DFT results

An In atom (bonded to 5 O; 3.04 Å from the defect) at an O vacancy (charge 0; the missing O was bonded to 1 In, 1 Ga and 1 Zn; nearest metals Ga at 1.6 Å, In at 2.4 Å, Zn at 2.5 Å, Zn at 2.8 Å and In at 3.0 Å) in amorphous InGaZnO4 (cooled at 270 K/ps) was studied in LAK on r2SCAN geometries (remark: such values missed their lab check, which had only other elements; a learned potential made the glass; it may ionize in a larger cell), where its quadrupole coupling C_Q of ¹¹⁵In equals -190 MHz.